Computed values

Q: What does r2SCAN+rVV10 give for InCuSiTe4 (001) (I-4, #82) (Si termination above 2 Te, from the bulk band edges)?
A: The CBM depth below vacuum is 4.14 eV.

Q: What does DFT-HSE06 give for MoGd6O12 (11-20) (R-3, #148) (Gd termination above O, from the bulk band edges)?
A: The CBM depth below vacuum is 1.16 eV.

Q: What does DFT-HSE06 give for Sc2Ba3O5F2 (001) (I4/mmm, #139) (F termination above Ba, from the bulk band edges)?
A: The CBM depth below vacuum is -1.30 eV.

Q: What does DFT-r2SCAN give for NbAlSr4O8 (001) (P2_1/c, #14) (Sr termination above O, from the bulk band edges)?
A: The CBM depth below vacuum is -0.06 eV.

Task: estimate the DFT-HSE06 result for Lu2SiO5 (10-1) (P2_1/c, #14) (O termination above O, O and Lu, from the bulk band edges).
Answer: CBM depth below vacuum 1.43 eV

Q: What does DFT-r2SCAN give for VCdNaO4 (110) (Cmcm, #63) (O termination above V, Na and 2 O, from the bulk band edges)?
A: The CBM depth below vacuum is 3.61 eV.

Q: What does DFT-HSE06 give for the (110) surface of CuB2S4O16 (P-1) (ending in O over O, SO (out of SO2), O (out of SO2), O, B, S and 2 O, from the bulk band edges)?
A: The CBM depth below vacuum is 6.51 eV.

Q: What does r2SCAN+rVV10 give for BeMgTe2 (110) (I-42d, #122) (Te termination above MgBe, from the bulk band edges)?
A: The CBM depth below vacuum is 3.23 eV.

Task: estimate the DFT-HSE06 result for BeHg3S4 (110) (I-42m, #121) (S termination above 2 Hg, from the bulk band edges).
Answer: CBM depth below vacuum 5.04 eV

Task: estimate the DFT-HSE06 result for NH4SnSO4F (010) (P2_1/c, #14) (SnO termination above SO, from the bulk band edges).
Answer: CBM depth below vacuum 1.73 eV

Task: estimate the DFT-r2SCAN result for ScCuBaSeS2 (011) (Cmcm, #63) (Cu termination above SeS, from the bulk band edges).
Answer: CBM depth below vacuum 4.06 eV

Task: estimate the DFT-HSE06 result for the (001) surface of LiCa2InGe2 (Pnma) (ending in LiCaGe over In, from the bulk band edges).
Answer: CBM depth below vacuum 2.68 eV

Task: estimate the DFT-HSE06 result for Y2CaO4 (111) (Fd-3m, #227) (half a plane of Y termination above Ca, from the bulk band edges).
Answer: CBM depth below vacuum -1.73 eV

Q: What does DFT-r2SCAN give for the (10-1) surface of SrMgB2O5 (P21/c) (ending in O over half a plane of B4O4, O, O and Mg, from the bulk band edges)?
A: The CBM depth below vacuum is 1.59 eV.

Task: estimate the DFT-HSE06 result for Y3PrS6 (30-1) (P2_1/m, #11) (S termination above 2 S, from the bulk band edges) (remark: 4f levels left out).
Answer: CBM depth below vacuum 4.83 eV

Task: estimate the DFT-r2SCAN result for MoY2O6 (001) (P4_2/mnm, #136) (Y termination above 2 O, from the bulk band edges).
Answer: CBM depth below vacuum 1.87 eV

Task: estimate the DFT-HSE06 result for C14H16N2O8Zn (110) (P-1, #2) (2 H (out of 3 H) termination above H, from the bulk band edges).
Answer: CBM depth below vacuum 3.61 eV

Task: estimate the DFT-r2SCAN result for enargite-type Cu3PSe4 (110) (CuSe termination above CuSe and Cu, from the bulk band edges).
Answer: CBM depth below vacuum 4.31 eV

Q: What does DFT-r2SCAN give for Na2CrO4·4H2O (001) (P2_1/c, #14) (half a plane of Na termination above H, O, O, H, NaOH, O2H2, OH, H, H, 2 O, Cr, Cr, 2 O, H, H, OH, O2H2, NaOH, H, O, O, H, 2 Na and H, from the bulk band edges)?
A: The CBM depth below vacuum is 3.06 eV.

Task: estimate the DFT-HSE06 result for Ni5Sr6O15 (10-11) (R32, #155) (SrO termination above Ni, from the bulk band edges).
Answer: CBM depth below vacuum 2.73 eV

Task: estimate the DFT-HSE06 result for the (001) facet of dmitryivanovite (Al2CaO4) (O termination above 2 O, from the bulk band edges).
Answer: CBM depth below vacuum 1.65 eV

Q: What does DFT-HSE06 give for MoTe2O7 (010) (P2_1/c, #14) (O termination above O, Te, O and MoO, from the bulk band edges)?
A: The CBM depth below vacuum is 4.52 eV.

Task: estimate the r2SCAN+rVV10 result for BaTe2 (101) (I4/mcm, #140) (Te termination above Ba, from the bulk band edges).
Answer: CBM depth below vacuum 3.25 eV

Q: What does DFT-HSE06 give for SrCl2·2H2O (001) (C2/c, #15) (H termination above O and H, from the bulk band edges)?
A: The CBM depth below vacuum is 1.31 eV.

Q: What does DFT-HSE06 give for the (110) surface of vacancy-ordered double perovskite Cs2SnCl6 (Fm-3m) (ending in 2 Cl over Cs2SnCl2, from the bulk band edges)?
A: The CBM depth below vacuum is 4.32 eV.

Q: What does r2SCAN+rVV10 give for In2Ag2Te3S (001) (C2, #5) (Ag termination above Te, from the bulk band edges)?
A: The CBM depth below vacuum is 4.61 eV.

Q: What does DFT-HSE06 give for beta-FeSO4 (100) (half a plane of Fe termination above 3 O, from the bulk band edges)?
A: The CBM depth below vacuum is 2.13 eV.

Q: What does DFT-HSE06 give for AuBiOTe (001) (P4/nmm, #129) (half a plane of Au termination above Te, from the bulk band edges)?
A: The CBM depth below vacuum is 4.75 eV.

Task: estimate the DFT-r2SCAN result for ZrHfO4 (100) (I4_1md, #109) (O termination above HfZrO2, from the bulk band edges).
Answer: CBM depth below vacuum 3.33 eV

Task: estimate the DFT-HSE06 result for CdI2-type VCl2 (0001) (Cl termination above V, from the bulk band edges).
Answer: CBM depth below vacuum 2.20 eV

Q: What does r2SCAN+U give for NiF3 (01-12) (R-3, #148) (F termination above 2 F, from the bulk band edges)?
A: The CBM depth below vacuum is 8.44 eV.

Q: What does DFT-HSE06 give for V2MgAg2BaO8 (0001) (P-3, #147) (half a plane of Ba termination above O, from the bulk band edges)?
A: The CBM depth below vacuum is 1.51 eV.